First-principles data

Task: estimate the PBE result for neutral V_{Hf} in HfTi₂N₃ in No. 139 (30-atom supercell).
Answer: DOS within ~0.4 eV of EF 0.345 states/eV per atom

Task: estimate the r2SCAN+rVV10 result for Mo_{Nb} in NbPb₂ in No. 180 (11.1% Mo doping).
Answer: DOS within ~0.4 eV of EF 0.563 states/eV per atom

Task: estimate the GFN1-xTB (tight binding) result for neutral V_{Mo} (site 1 of 3) in NbMo₃S₇Se in No. 156 (36-atom supercell) (remark: doubtful: it relaxed to a cell whose proportions differ from the given one's by over 8%).
Answer: DOS within ~0.4 eV of EF 0.436 states/eV per atom

Q: What does LDA give for Al substituting for Co in Co2NiSi6 in P-3m1 (12.5% Al)?
A: The DOS within ~0.4 eV of EF is 0.252 states/eV per atom.

Q: What does r2SCAN give for F_{O} (next to 2 Ti) in Ba₂TiNbO₆ in No. 65 (site fraction 1/18)?
A: The DOS within ~0.4 eV of EF is 0.259 states/eV per atom.

Task: estimate the LDA result for Sn_{Ti} (site 1 of 4) in Ti₂CN in No. 65 (12.5% Sn doping).
Answer: DOS within ~0.4 eV of EF 0.320 states/eV per atom

Task: estimate the PBE result for TlAlPSb in No. 156.
Answer: DOS within ~0.4 eV of EF 0.256 states/eV per atom

Task: estimate the PBE+D3(BJ) result for a neutral Te vacancy in Zr2S3Te in P3m1 (24-atom cell) (remark: doubtful).
Answer: DOS within ~0.4 eV of EF 0.376 states/eV per atom

Q: What does PBE give for TiN in No. 194?
A: The DOS within ~0.4 eV of EF is 0.388 states/eV per atom.

Q: What does PBE give for N_{B} (site 3 of 3) in Ta₅B₆ in No. 65 (16.7% N doping)?
A: The DOS within ~0.4 eV of EF is 0.275 states/eV per atom.

Q: What does PBEsol give for Hf_{Nb} in NbW₂Mo in No. 10 (12.5% Hf-doped, at a (001) biaxial strain of +1% (ordered structure's axes))?
A: The DOS within ~0.4 eV of EF is 0.469 states/eV per atom.

Q: What does r2SCAN give for Bi_{Sn} in Cd₃SnTe₄ in No. 123 (site fraction 1/4) (remark: doubtful)?
A: The DOS within ~0.4 eV of EF is 0.142 states/eV per atom.

Task: estimate the optB86b-vdW result for Hf₃TaC₄ in No. 166.
Answer: DOS within ~0.4 eV of EF 0.210 states/eV per atom

Q: What does r2SCAN give for YScCu₂ in No. 123?
A: The DOS within ~0.4 eV of EF is 0.659 states/eV per atom and the ΔH_mix relative to YCu (Pm-3m) and ScCu (Pm-3m) is 32.35 meV per atom.

Q: What does r2SCAN give for Hf₈C₅ in No. 166?
A: The DOS within ~0.4 eV of EF is 0.378 states/eV per atom.

Q: What does PBEsol give for Si₂CGe in No. 156?
A: The DOS within ~0.4 eV of EF is 0.189 states/eV per atom.

Q: What does LAK give for AgRh in No. 123?
A: The DOS within ~0.4 eV of EF is 0.854 states/eV per atom, the spin polarisation in the vicinity of the Fermi level is -62.84 % and the highest spin magnetic moment among all atomic sites is 1.244 μB.

Task: estimate the RPBE result for B_{C} in HfMoC in No. 156 (site fraction 1/9).
Answer: DOS within ~0.4 eV of EF 0.658 states/eV per atom

Task: estimate the vdW-DF result for Cd_{Ga} in SrGaAl₂As in No. 156 (site fraction 1/6).
Answer: DOS within ~0.4 eV of EF 0.257 states/eV per atom

Task: estimate the PBEsol result for a neutral Si interstitial in GeSi9C4 in Cm (42-atom cell).
Answer: DOS within ~0.4 eV of EF 0.146 states/eV per atom

Task: estimate the LDA result for neutral V_{Ni} in Cu₇Ni in No. 225 (32-atom supercell).
Answer: DOS within ~0.4 eV of EF 0.375 states/eV per atom

Task: estimate the rev-vdW-DF2 result for Re substituting for Ta in Hf3TaSe7Te in P3m1 (1 in 4).
Answer: DOS within ~0.4 eV of EF 0.212 states/eV per atom

Task: estimate the PBE result for Hf_{Zr} (14-fold site) in Zr₅AgSb₃ in No. 193 (10% Hf doping).
Answer: DOS within ~0.4 eV of EF 0.655 states/eV per atom

Q: What does PBE give for IrO₂ in No. 205 (remark: doubtful)?
A: The DOS within ~0.4 eV of EF is 0.612 states/eV per atom.